DFT results

Compound & Symmetry & Case & Method & Remark & Result \\
\hline
HfFeZn4 & F-43m & - & DFT-PBEsol & - & formation enthalpy -0.1 eV atom⁻¹ \\
Ti₂Al₃Pt₃ & R-3m & superlattice, 1/1 stacking & DFT-HSE06 & - & formation enthalpy -0.9 eV atom⁻¹ \\
MnSeS & P3m1 & 1 + 1 superlattice & r2SCAN+SOC & - & near-Fermi-level density of states (DOS, window half-width ≈ 0.4 eV) 0.227 states/eV per atom; maximum atom-resolved spin moment 3.307 μB; largest single-atom μ_orb (magnitude) 0.012 μB \\
PdNiIn₂Bi & P3m1 & - & AM05 & doubtful: it includes the strain energy of another functional's geometry & formation enthalpy -0.2 eV atom⁻¹ \\
CaC2-type barium peroxide & - & - & DFT-HSE06 & - & computed band gap 3.8 eV \\
Sc₄Zn₂SeS & Amm2 & superlattice, 1/1 stacking & PET-MAD-S 1.6 (machine-learned potential) & - & shear modulus (VRH average) 43.07 GPa; VRH Young's modulus 109.0 GPa; max. Γ phonon freq. (computed cell) 304.2 1/cm; VRH Poisson's ratio 0.265; longitudinal sound velocity vl (polycrystalline) 5.453 km s⁻¹; vt (polycrystal) 3.082 km s⁻¹ \\
Zr₄FeCo & I422 & - & DFT (LDA) & - & near-Fermi-level density of states (DOS, window half-width ≈ 0.4 eV) 1.083 states/eV per atom \\
L10 NiFe & P4/mmm & - & r2SCAN-L & doubtful: it includes the strain energy of another functional's geometry & formation enthalpy -0.1 eV atom⁻¹ \\
MoSe₂F & R-3m & - & PET-MAD-S 1.6 (machine-learned potential) & - & C11 135.5 GPa; C12 23.35 GPa; C13 72.42 GPa; C33 264.7 GPa; C44 -17.36 GPa; max. Γ phonon freq. (computed cell) 301.1 1/cm \\
HfZrNi₂Au₂Al₂ & P3m1 & superlattice, 1/1 stacking & PET-OMat-S (machine-learned potential) & - & shear modulus (VRH average) 56.27 GPa; VRH Young's modulus 148.9 GPa; max. Γ phonon freq. (computed cell) 305.4 1/cm; VRH Poisson's ratio 0.323; longitudinal sound velocity vl (polycrystalline) 4.542 km s⁻¹; vt (polycrystal) 2.324 km s⁻¹ \\
Pb₅SnSe₆ & P4/mmm & - & optPBE-vdW & - & computed band gap 0.2 eV \\
Ti₂CdAu & P2₁/m & superlattice, 2/2 stacking & rMS-RPBEl & doubtful: the average over energy may be far from the value at the Fermi level itself, and can even change the other way & near-Fermi-level density of states (DOS, window half-width ≈ 0.4 eV) 0.741 states/eV per atom \\